{"formula": "adsorbed MoOCl₄ on bare Cu(111)", "case": "1.14 intact molecules per nm²", "xc": "r2SCAN+rVV10", "remark": "at best metastable, as a reacted form is lower in r2SCAN+rVV10", "shortest Mo-Cu bond length between adsorbate and surface [Å]": 3.08, "shortest Cl-Cu bond length between adsorbate and surface [Å]": 2.35, "maximum adsorption-induced Mo–Cl bond length change [Å]": 0.150, "maximum adsorption-induced Mo–O bond length change [Å]": -0.005}